DFT results

PBEsol (partly with r2SCAN force constants) + T-matrix and Boltzmann transport gives a chlorine substitutional on nitrogen (ClN) in AlN (defects of charge +2 at 1 × 10²⁰ cm⁻³, no scattering by free electrons or holes) (remark: the same calculation in r2SCAN missed its lab check on dopants that give free carriers; the defect's scattering is probably a little low) a ⟨τph-def⁻¹⟩ at 2 THz of 0.37 ns⁻¹, a ⟨τph-def⁻¹⟩ at 3 THz of 2.8 ns⁻¹, a ⟨τph-def⁻¹⟩ at 4 THz of 23 ns⁻¹, a ⟨τph-def⁻¹⟩ at 6 THz of 150 ns⁻¹, a ⟨τph-def⁻¹⟩ at 8 THz of 150 ns⁻¹ and a ⟨τph-def⁻¹⟩ at 12 THz of 120 ns⁻¹. r2SCAN + T-matrix and Boltzmann transport gives a vanadium substitutional on zinc in ZnInGaO₄ (R3m, No. 160) (ordered approximant, net defect charge +3 e, 1×10²⁶ defects/m³, e-ph scattering omitted) (remark: this method missed its lab check on dopants that give free carriers; the defect's scattering is probably a little low; the real, disordered material conducts heat much less well) a ⟨τph-def⁻¹⟩ at 0.5 THz of 0.13 ns⁻¹, a ⟨τph-def⁻¹⟩ at 1 THz of 2.4 ns⁻¹, a ⟨τph-def⁻¹⟩ at 1.5 THz of 20 ns⁻¹, a ⟨τph-def⁻¹⟩ at 2 THz of 200 ns⁻¹, a ⟨τph-def⁻¹⟩ at 3 THz of 85 ns⁻¹ and a ⟨τph-def⁻¹⟩ at 4 THz of 120 ns⁻¹. PBEsol (partly with r2SCAN force constants) + T-matrix and Boltzmann transport predicts that sulfur on a lattice site (SC) in cubic diamond (C) (q = +1, 1 unpaired spin, defect density 1e20 cm⁻³, without phonon-carrier scattering) (remark: the same calculation in r2SCAN missed its lab check on dopants that give free carriers; leaves out scattering by the defect's spin or reorientation; from a small supercell, whose images affect the defect strongly; the force constants are rough) has a ⟨τph-def⁻¹⟩ at 4 THz of 1.4 ns⁻¹, a ⟨τph-def⁻¹⟩ at 6 THz of 9.7 ns⁻¹, a ⟨τph-def⁻¹⟩ at 8 THz of 62 ns⁻¹, a ⟨τph-def⁻¹⟩ at 12 THz of 290 ns⁻¹, a ⟨τph-def⁻¹⟩ at 16 THz of 220 ns⁻¹ and a ⟨τph-def⁻¹⟩ at 24 THz of 120 ns⁻¹. r2SCAN + T-matrix and Boltzmann transport gives a carbon substitutional on oxygen (CO) in MgO (1×10^20 uncharged defects per cm³, each with 2 unpaired electrons) (remark: this method missed its lab check; leaves out scattering by the defect's spin or reorientation; the change in the bonds probably reaches beyond the atoms calculated) a ⟨τph-def⁻¹⟩ at 2 THz of 0.40 ns⁻¹, a ⟨τph-def⁻¹⟩ at 3 THz of 2.3 ns⁻¹, a ⟨τph-def⁻¹⟩ at 4 THz of 8.1 ns⁻¹, a ⟨τph-def⁻¹⟩ at 6 THz of 45 ns⁻¹, a ⟨τph-def⁻¹⟩ at 8 THz of 74 ns⁻¹ and a ⟨τph-def⁻¹⟩ at 12 THz of 110 ns⁻¹.